MoIr (P4/mmm)
functional: r2SCAN
ΔHf: -0.31 eV per atom

CaAu₂Sn₂ (P2₁/m)
functional: BEEF-vdW
ΔHf: -0.42 eV per atom

Li₂CaMgBr₆ (R3)
functional: LDA
ΔHf: -1.96 eV per atom

NbSi₅C₆ (P3m1)
functional: MS-B86bl
ΔHf: -0.11 eV per atom